## MoC [P-6m2], dissolved Ag, rich limits set by the pure elements or spontaneous vacancies, ignoring other compounds
r2SCAN results
remark: this method missed its lab check; this route is in doubt
Mo-rich equilibrium activation enthalpy of diffusion via V_C, with its most stable site as the zero of energy: 7.16 eV
equilibrium activation energy for diffusion by the C vacancy mechanism, relative to its most stable site (C-rich limit): 8.45 eV